formula & space group & method & result \\
\hline
Hf2Sc3Sb3 & No. 193 & r2SCAN & states at the Fermi level per eV per atom of its element (Sc 3d) 0.54; states at the Fermi level per eV per atom of its element (Hf 5d) 0.84; states at the Fermi level per eV per atom of its element (Sb 5s) 0.010; states at the Fermi level per eV per atom of its element (Sb 5p) 0.081 \\
Ni2MgGe & No. 194 & r2SCAN & width of hyperbolic range 0.00 eV; mean interband ε2 from 800 to 2500 nm 17 \\
PdNi2Te2 & No. 15 & r2SCAN & interband ε2 (3 eV) 9.8; interband ε2 (5 eV) 6.9 \\
Cr7Zr6 & No. 12 & r2SCAN & largest spin moment within a sphere 2.91 μB \\